Within DFT (r2SCAN), Cr2IrRh [P4/mmm, no. 123] is found to have a unit-cell edge length a of 2.639 Å, a c of 3.659 Å, a theoretical density of 13.01 g/cm³, a mean nearest-neighbour distance of 2.613 Å, a mean interatomic distance between rhodium and its 12 nearest neighbouring atoms of 2.622 Å and a mean interatomic distance between iridium and its 12 nearest neighbouring atoms of 2.622 Å.
Within DFT (r2SCAN), Sc2InAl3N6 [Pm] is found to have a unit-cell edge length a of 5.275 Å, a b-axis length of 3.046 Å, a c of 7.497 Å, a theoretical density of 5.097 g/cm³, a mean nearest-neighbour distance of 2.093 Å and a conventional-cell β of 90.11 degrees.
Within DFT (PBEsol), Fe5As [Cmmm] is found to have a unit-cell edge length a of 2.913 Å, a b-axis length of 11.84 Å, a c of 3.893 Å, a theoretical density of 8.757 g/cm³ and a mean nearest-neighbour distance of 2.427 Å.
Within DFT (r2SCAN), Ni5Ge [Cmmm, no. 65] is found to have a unit-cell edge length a of 3.556 Å, a b-axis length of 10.43 Å, a c of 3.519 Å, a theoretical density of 9.318 g/cm³ and a mean nearest-neighbour distance of 2.467 Å.
Within DFT (r2SCAN), V2Ni [Fmmm, no. 69] (+1% biaxial strain in the (010) plane) (remark: doubtful) is found to have a unit-cell edge length a of 3.270 Å.
LaYSeS [Cm, no. 8] was studied in DFT (r2SCAN), where its unit-cell edge length a equals 7.067 Å, its b-axis length equals 4.081 Å, its c equals 7.240 Å, its theoretical density equals 5.699 g/cm³, its mean nearest-neighbour distance equals 2.831 Å and its mean interatomic distance between yttrium and its 6 nearest neighbouring atoms equals 2.835 Å.
MgBi4O8 [P-1, no. 2] was studied in DFT (r2SCAN), where its unit-cell edge length a equals 6.262 Å, its b-axis length equals 6.269 Å, its c equals 6.450 Å, its theoretical density equals 8.290 g/cm³ and its mean nearest-neighbour distance equals 2.141 Å.
HgGa4As4S [R3m, no. 160] was studied in DFT (r2SCAN), where its unit-cell edge length a equals 4.024 Å, its c equals 49.82 Å, its theoretical density equals 5.784 g/cm³ and its mean nearest-neighbour distance equals 2.431 Å.